Computed values

DFT (PBE) predicts that a (100) film of WGeSi (about 8 Å thick, with Pt for the outermost Ge) has a near-Fermi-level density of states (DOS, window half-width ≈ 0.2 eV) of 0.707 states/eV per atom.

DFT (r2SCAN) gives the (001) surface of Cu in Fm-3m (8.9 Å film) a near-Fermi-level density of states (DOS, window half-width ≈ 0.2 eV) of 0.306 states/eV per atom.